crystal  symmetry  system  theory  remark  result
ordered Hf0.5Zr0.5O2(101)  I4_1md  terminated by 2 O over 2 O and Hf3Zr, from the bulk band edges  r²SCAN  -  E_vac − E_VBM 7.61 eV
ZnO  -  In dopant on a Zn site adjacent to a S dopant on an O site (In_Zn–S_O)  PBE0  -  pair binding energy (In_Zn^{•} + S_O^{×} -> (In_Zn–S_O)^{•}, > 0 is attractive) -0.10 eV
ZrVO4(001)  C2/m  terminated by O over O and ZrV, from the bulk band edges  HSE  -  E_vac − E_VBM 7.57 eV
Ti2PbC MAX phase(10-10)  -  terminated by Pb (out of Ti2Pb) over 2 Ti (out of Ti2Pb) and 2 C  r²SCAN  -  E_surf 1.51 J/m^2
CsAlBr4(100)  Pnma  terminated by Br over Cs  r²SCAN+rVV10  -  ESS − EV (filled surface states) 0.22 eV; directionally averaged tensile surface stress 0.1 N/m
LiCaYBr6  P-31c  Li on Ca's site  r²SCAN+rVV10 with HSE06 band edges  further charges may be stable  PL FWHM (300 K, electron capture, initial charge 0) 0.60 eV
mitscherlichite (K2CuCl4·2H2O)  -  (100) facet, terminated by 2 Cl over 2 H, from the bulk band edges  r²SCAN  -  CBM depth below vacuum 6.26 eV
YSc2In3Se6  C2/m  Y-on-Sc antisite defect (Y_Sc), at the chemical potential limit most favorable to the defect  r²SCAN+rVV10 with HSE06 band edges  -  E_form (EF at midgap) 0.02 eV
ScAlTeO6  P-31c  Al-on-Te antisite defect (Al_Te), at the chemical potential limit most favorable to the defect  r²SCAN with HSE06 band edges  further charges may be stable  E_form (EF at midgap) 3.08 eV
Sr2CoF6(10-2)  P2_1/c  terminated by F over F and Sr, from the bulk band edges  r²SCAN+U  -  E_vac − E_VBM 6.54 eV
Ca4Ta2O9(001)  P2_1/c  terminated by a half-occupied layer of Ca over O  r²SCAN  -  averaged surface energy E_surf 1.27 J/m^2; energy separation of unfilled surface states below the conduction-band bottom 1.35 eV; mean surface stress (fxx + fyy)/2 (tension positive) 0.0 N/m
CaMgB14  Imma  Al dopant on a B site (Al_B), 16j site at (0.16, 0.06, 0.84)  DD-RSH-CAM  -  (+1/0) donor level above the valence band 0.38 eV; (+1/0) donor level below the conduction band 1.43 eV
Ca2MgO3  P-3m1  Cl dopant on an O site (Cl_O), 2d (1/3, 2/3, z) with z = 0.85  r²SCAN with HSE06 band edges  -  (+1/0) donor level above the valence band 5.68 eV; (+1/0) donor level below the conduction band 0.05 eV
kesterite Ag2ZnSiSe4  -  Zn-on-Ag antisite defect (Zn_Ag), crystallographic site 2a located at 0, 0, 0  r²SCAN with HSE06 band edges  -  (+1/0) donor level above the valence band 1.95 eV; (+1/0) donor level below the conduction band 0.02 eV
L12 TiCo3  -  neutral Co-site vacancy (V_Co), Co-rich conditions  r²SCAN  -  formation energy before geometry optimization 1.79 eV; ΔM_tot -1.2 Bohr magnetons
cubic Mg3N2  -  P dopant on a N site (P_N), Wyckoff position 8a at (0, 0, 0), chemical potentials most favourable to the defect  r²SCAN with HSE06 band edges  -  E_form (EF at midgap) 1.77 eV
sodalite-type Mg4P6N12S  -  Mg-site vacancy (V_Mg)  r²SCAN with HSE06 band edges  -  PL FWHM (300 K, electron capture, initial charge -1) 0.54 eV
monoclinic HfO2  P2_1/c  N dopant on an O site (N_O)  HSE  N_O(+5) may not be converged  spin magnetic moment in the +5 charge state 0 Bohr magnetons
La3ZnAlS7(10-10)  P6_3  terminated by a half-occupied layer of Zn over S, from the bulk band edges  HSE  -  E_vac − E_VBM 6.11 eV
Ge(TeO3)2  P2_1/c  Cl dopant on an O site (Cl_O), crystallographic site 4e, x/a = 0.19, y/b = 0.09, z/c = 0.24  r²SCAN with HSE06 band edges  -  no. of unpaired electrons for defect charge +1 0.00; no. of unpaired electrons for defect charge 0 1; no. of unpaired electrons for defect charge -1 0.00
Ca5ZnO6  C2/m  Ni on Zn's site  r²SCAN with HSE06 band edges  -  PL FWHM (300 K, electron capture, initial charge +1) 0.77 eV
CoGeTe  Pbca  self-trapped hole  r²SCAN  no self-trapped carrier was found  self-trapping energy EST 0.00 eV
SbSe2  C2/m  -  r²SCAN+rVV10  -  exfoliation energy 21.4 meV/Å^2; energy per atom required to isolate a layer from the bulk 118 meV per atom; exfoliation energy E_exf with the layer frozen at its bulk geometry 26.0 meV/Å^2
Rb2PtCl6  Fm-3m  Cl vacancy  HSE  -  (+1/0) donor level above the valence band 1.03 eV; (+1/0) donor level below the conduction band 2.12 eV; (0/−1) acceptor level above the valence band 2.99 eV; (0/−1) acceptor level below the conduction band 0.16 eV